Calculations on As₄Mg₃NaNb (P4̄3m, no. 215) (temperature: 600, bands: hse06, carriers: holes, doping: 19) with strained cells' stresses (r²SCAN) yield an input longitudinal modulus for the AMSET calculation of 53 GPa. Calculations on Ba3SiO (Pnma) (temperature: 600, bands: hse06, carriers: electrons, doping: 19) with strained cells' stresses (r²SCAN+rVV10) yield an input longitudinal modulus for the AMSET calculation of 74 GPa. With strained cells' stresses (r²SCAN), we obtain for KSbSn (R3m, no. 160) (temperature: 600, bands: hse06, carriers: electrons, doping: 19) an input longitudinal modulus for the AMSET calculation of 45 GPa. With strained cells' stresses (r²SCAN), we obtain for Li3GeSb3Te7 (R3) (temperature: 600, bands: hse06, carriers: electrons, doping: 19) an input longitudinal modulus for the AMSET calculation of 48 GPa. With strained cells' stresses (r²SCAN+rVV10), we obtain for CdCu₂Te₄Ti (P4̄2m, no. 111) (temperature: 600, bands: hse06, carriers: holes, doping: 19) an input longitudinal modulus for the AMSET calculation of 41 GPa. With strained cells' stresses (r²SCAN), we obtain for AsPtSb (P2₁3, no. 198) (temperature: 900, bands: hse06, carriers: holes, doping: 19) an input longitudinal modulus for the AMSET calculation of 242 GPa. With DFT-r2SCAN, we obtain for CdO₄Sb₂ (P4₂/mbc, no. 135) (temperature: 900, carriers: holes, doping: 19) an input longitudinal modulus for the AMSET calculation of 59 GPa. Calculations on GeSiTe₃ (C2, no. 5) (temperature: 600, bands: hse06, carriers: electrons, doping: 19) with strained cells' stresses (r²SCAN+rVV10) yield an input longitudinal modulus for the AMSET calculation of 30 GPa. With strained cells' stresses (r²SCAN), we obtain for β-iron tetraphosphide an input longitudinal modulus for the AMSET calculation of 315 GPa. With strained cells' stresses (r²SCAN+rVV10), we obtain for Cs₂NaPt₃RhTe₆ (R3̄m, no. 166) (temperature: 300, bands: hse06, carriers: holes, doping: 19) an input longitudinal modulus for the AMSET calculation of 58 GPa. Calculations on BaMg₄Sb₂Sn (R3̄m, no. 166) (temperature: 900, bands: hse06, carriers: electrons, doping: 19) with strained cells' stresses (r²SCAN) yield an input longitudinal modulus for the AMSET calculation of 82 GPa. Calculations on CsNaSn2Sb2 (R3m) with strained cells' stresses (r²SCAN+rVV10) yield an input longitudinal modulus for the AMSET calculation of 47 GPa. Calculations on BiInSe (Pnma) (temperature: 600, bands: hse06, carriers: electrons, doping: 19) with strained cells' stresses (r²SCAN+rVV10) yield an input longitudinal modulus for the AMSET calculation of 52 GPa. Calculations on AlCoFeTi (F4̄3m, no. 216) (temperature: 300, carriers: electrons, doping: 19) with DFT-r2SCAN yield an input longitudinal modulus for the AMSET calculation of 406 GPa. With strained cells' stresses (r²SCAN), we obtain for CsO₆SbTe (Imma, no. 74) (temperature: 300, bands: hse06, carriers: electrons, doping: 19) an input longitudinal modulus for the AMSET calculation of 251 GPa. Calculations on ordered Hg₀.₅Zn₀.₅Te (Pna2₁, no. 33) with strained cells' stresses (r²SCAN) yield an input longitudinal modulus for the AMSET calculation of 69 GPa.